Within PBE0-D3(BJ), the gas-phase reaction Cr(PF3)5 → Cr(PF3)4 + PF3 is found to have a Cr-L bond length in the reactant (L = leaving ligand, bound through P) of 2.202 Å, a total Wiberg-Mayer bond order to the leaving ligand of 0.72, a relaxed force constant of the bond that breaks of 178 N/m, a sum of Bader atomic charges over the leaving ligand in the reactant of -0.10 e and an electronic dissociation energy to unrelaxed fragments of 197 kJ mol⁻¹.
Within PBE0-D3(BJ), the gas-phase reaction Cr(CO)5(PF3) → Cr(CO)5 + PF3 is found to have a Cr-L bond length in the reactant (L = leaving ligand, bound through P) of 2.204 Å, a total Wiberg-Mayer bond order to the leaving ligand of 0.62, a relaxed force constant of the bond that breaks of 190 N/m, a sum of Bader atomic charges over the leaving ligand in the reactant of -0.05 e and an electronic dissociation energy to unrelaxed fragments of 187 kJ mol⁻¹.